With r²SCAN+rVV10 with HSE06 band edges, we obtain for monolayer Bi2Se3 on TiSe2 (remark: this method failed a lab check: a barrier's change between two contacts, against spectra) an n-type barrier height of -0.106 eV. With r²SCAN+rVV10 with HSE06 band edges, we obtain for CuAu(101) on LiTaO3(11−20) (lithium niobate structure) an n-type barrier height of 1.45 eV.